Calculated properties

[rev-vdW-DF2] elementary step Mo(cyclo[CCHCHCHCH])(ads) → Mo(ads) + cyclo[CCHCHCHCH](ads) on the Mo(321) surface: breaking Mo-C bond distance at the TS = 2.69 Å, rigid-slab imaginary frequency at the first-order saddle point, given as a positive number = 63 1/cm, net QTAIM charge on the adsorbate in the transition state = -0.82 e, ZPE correction to the forward barrier = 0.10 eV